| Compound | Symmetry | Theory | D$_{calc}$ [g/cc] | Average nearest-neighbor distance [Å] | Length of lattice vector a [Å] | Cell parameter along the b axis [Å] | Cell length c [Å] | Conventional-cell β [deg] |
|---|---|---|---|---|---|---|---|---|
| Co$_2$Al$_3$Ni$_3$ | Pm | DFT-r2SCAN | 6.705 | 2.403 | 4.927 | 3.821 | 5.329 | 112.2 |